[HSE06+D3(BJ)] monoclinic Al2InSe3 in C2/m, monoclinic: calculated band-gap energy = 2.0 eV
[DFT (LDA)] tetragonal Br6PoRb2 in I4/m, tetragonal (remark: without LO-TO splitting): maximum zone-center phonon frequency (no LO-TO splitting) = 178 cm-1
[DFT-PBEsol] tetragonal Pt3W in P4/mmm, tetragonal: second-order elastic constant C13 = 231.6 GPa, second-order elastic constant C33 = 432.4 GPa, second-order elastic constant C44 = 117.9 GPa, VRH Poisson's ratio = 0.328, aggregate compressional wave velocity VP = 4.621 km s⁻¹, polycrystalline transverse sound velocity = 2.340 km s⁻¹
[PET-OMAD-S (machine-learned potential)] chalcopyrite BCuSe2: G_Hill = 49.50 GPa, isotropic Young's modulus in the Voigt–Reuss–Hill (VRH) scheme = 126.7 GPa, second-order elastic constant C11 = 146.3 GPa, second-order elastic constant C12 = 74.32 GPa, second-order elastic constant C13 = 73.27 GPa, second-order elastic constant C33 = 130.8 GPa
[DFT-r2SCAN] orthorhombic MgNiZn in Imma, orthorhombic: formation energy per atom = -0.3 eV per atom
[rVV10] trigonal Ge2SSe3 in P-3m1, trigonal: lattice parameter a = 7.283 angstrom, lattice parameter c = 5.989 angstrom, calculated density = 5.001 g cm⁻³, nearest-neighbor distance averaged over all atoms = 2.572 angstrom, average nearest-neighbor distance around S (CN = 3) = 2.514 angstrom
[PET-OMat-S (machine-learned potential)] monoclinic MoO4Zn in P2/c, monoclinic, -4.5% equibiaxial strain in (100), other strain components zero: energy relative to the unstrained structure = 49.69 meV per atom, average in-plane stress (tensile positive) = -17.43 GPa
[DFT-PBEsol] VW2 in P-3m1: direction-averaged ρλ = 8.338 10⁻¹⁶ Ω m², ab-plane ρ × λ = 8.692 10⁻¹⁶ Ω m², c-axis resistivity–mean free path product = 7.709 10⁻¹⁶ Ω m², VRH Poisson's ratio = 0.318, aggregate compressional wave velocity VP = 5.292 km s⁻¹, polycrystalline transverse sound velocity = 2.735 km s⁻¹
[PET-OMat-S+D3(BJ) (machine-learned potential)] Ga2I3Br in C2: incompressibility = 10 GPa
[DFT-r2SCAN] cubic Be5Cu in F-43m, cubic, cell parameters taken from Be5Pd: bulk resistivity at room temperature = 8 μΩ cm
[DFT (LDA)] 2H-BaNiO3 in P63/mmc (remark: doubtful: it includes the strain energy of another functional's geometry): formation energy per atom = -2.0 eV per atom
[DFT-HSE06] TaW2S4 in C2/m: DOS near EF (about ±0.2 eV) = 0.194 states/eV per atom, G_Hill = 94.49 GPa, isotropic Young's modulus in the Voigt–Reuss–Hill (VRH) scheme = 235.0 GPa, VRH Poisson's ratio = 0.244, aggregate compressional wave velocity VP = 5.318 km s⁻¹, polycrystalline transverse sound velocity = 3.096 km s⁻¹
[HSEsol] VSb2 in I4/mcm, on the lattice of FeSb2 (remark: without LO-TO splitting): maximum zone-center phonon frequency (no LO-TO splitting) = 236 cm-1
[SevenNet-l3i5 (machine-learned potential)] BaYLiAg in I4/mmm: G_Hill = 9.32 GPa, isotropic Young's modulus in the Voigt–Reuss–Hill (VRH) scheme = 24.81 GPa, highest Γ-point phonon frequency of the simulation cell = 284.4 cm-1, mixing enthalpy with respect to P4/mmm BaYAg2 and P4/mmm BaYLi2 = -58.04 meV per atom, VRH Poisson's ratio = 0.331, aggregate compressional wave velocity VP = 2.861 km s⁻¹
[DFT-r2SCAN] tetragonal Co2HfSi2 in I4/mmm, tetragonal, biaxially strained by -1% in the (110) plane: relative change in the (110) interplanar spacing = 0.603 %
[GW (G0W0@HSE06)] trigonal InLiTe2 in P-3m1, trigonal, uniaxially strained by -0.75% along [11-20]: calculated Eg^dir = 1.682 eV; vs experiment: unstrained InLiTe2 (tetragonal, I-42d): band gap 1.5 eV (direct)